DFT results

With PET-OMat-S (machine-learned potential), we obtain for the Ru-Cu-Al compound RuCu₂Al₃ (P4/mmm, no. 123) a bulk modulus of 139 GPa.

Calculations on the cerium cobalt iridium germanide CeCoIrGe₂ (I4̄m2, no. 119) with PET-OMat-S (machine-learned potential) yield a bulk modulus of 126 GPa.

With DFT (PBEsol), we obtain for NiCo2Cd3 (P4/mmm) a bulk modulus of 124 GPa.

With SevenNet-0 (machine-learned potential), we obtain for YRhF6 (R-3) a bulk modulus of 23 GPa.

With MACE-MPA-0 (machine-learned potential), we obtain for W2V3MoCr2 (I4mm) a bulk modulus of 299 GPa.

Calculations on the Ba-Pt-Au compound BaPt₂Au₃ (Cmmm, no. 65) with HSE06 hybrid DFT yield a bulk modulus of 116 GPa.

With DFT (PBEsol), we obtain for the Cr-Ni compound CrNi₅ (P4/mmm, no. 123) a bulk modulus of 241 GPa.

Calculations on ordered Hf₂In₀.₅Al₀.₅ (P6̄m2, no. 187) with DFT (PBEsol) yield a bulk modulus of 118 GPa.